Simulation summary

orthorhombic CaTeO4 (Pbcn) was studied in r2SCAN, where its maximum polar LO phonon wavenumber equals 803 cm⁻¹.

Electrons in KCl was studied in r2SCAN+SOC, where its thermopower at 600 K for a doping level of 1e+18 cm⁻³ equals -480 μV K⁻¹, its thermopower at 600 K for a doping level of 1e+19 cm⁻³ equals -285 μV K⁻¹ and its thermopower at 600 K for a doping level of 1e+20 cm⁻³ equals -114 μV K⁻¹.

Within r2SCAN, orthorhombic NiSi (Pmmn) (at T = 300 K) is found to have a frequency at 50% cumulative lattice thermal conductivity for 100 nm grains of 121 cm⁻¹ and a frequency at 90% cumulative lattice thermal conductivity for 100 nm grains of 208 cm⁻¹.

M-fergusonite NbPrO4 was studied in r2SCAN, where its first moment of the normalized praseodymium partial phonon density of states equals 144 cm⁻¹, its first moment of the normalized niobium partial phonon density of states equals 263 cm⁻¹ and its first moment of the normalized oxygen partial phonon density of states equals 424 cm⁻¹.